Calculated properties

| Formula | Space group | Case | Functional | Remark | Result |
|---|---|---|---|---|---|
| BN | #216 | Cu interstitial, charge -1, no free-carrier scattering, 1e20 defects/cm³, 300 K, relaxation-time approximation | r2SCAN + T-matrix and Boltzmann transport | this method missed its lab check on dopants that give free carriers; the defect's scattering is probably a little low | phonon frequency f_50 at 50% of the accumulated κph 8.8 THz; cutoff phonon mean free path for 50% accumulation of κ_lat 84 nm |
| Pt₂Al | #62 | - | r2SCAN+rVV10//rev-vdW-DF2 | not checked against measurements | harmonic ΔG of formation at 200 °C -0.881 eV atom⁻¹; harmonic ΔG of formation at 300 °C -0.880 eV atom⁻¹; harmonic ΔG of formation at 400 °C -0.879 eV atom⁻¹ |